compound & symmetry & system & functional & remark & result \\
\hline
ScAlIn2N4 & P2/m & Cd substituting for In (site 2 of 2), under -1% of biaxial strain in the (001) plane (on the ordered crystal's own axes), 1 in 8 & DFT-PBE & - & calculated widest gap near the Fermi level 0.713 eV; calculated gap between filled and empty levels 0.000 eV \\
Li1 Na1 O6 Ta2 & Cmmm & - & r2SCAN+rVV10 & - & electron effective mass 0.45 electron masses \\
Pb3SiC2 & P3m1 & sheet, 2 layers & rev-vdW-DF2 & - & mean distance to the nearest neighbour 2.261 Å; height between the outermost atoms 21.56 Å; mean spacing of the layers 12.50 Å \\
Se4 Sn1 Zr1 & P2/m & - & PBE+D3(BJ) & - & lattice constant a 5.973 Å; lattice constant b 3.772 Å; lattice constant c 6.705 Å; density 5.784 g/cm³; mean distance to the nearest neighbour 2.697 Å; β of the conventional cell 92.20 ° \\
Cd3ZnTe4 & P-43m & Se substituting for Te, 1 in 16 & HSE06+D3(BJ) & - & calculated widest gap near the Fermi level 1.537 eV; calculated gap between filled and empty levels 1.537 eV \\
Ca2 S1 Se1 & P4/mmm & - & PET-MAD-S 1.6+D3(BJ) (machine-learned potential) & - & elastic Debye temperature 394.3 K \\
Mo1 S2 Se2 W1 & P3m1 & neutral sulfur on the tungsten site, cell size N$_{atoms}$ = 24 & DFT-HSE06 & doubtful & net spin moment of the cell 0.500 μB; largest spin moment on one atom 0.108 μB \\
Ba2 Nb3 O12 Pb2 Zr1 & I4mm & - & MACE-MPA-0 (machine-learned potential) & - & volume 14.4 Å³ per atom \\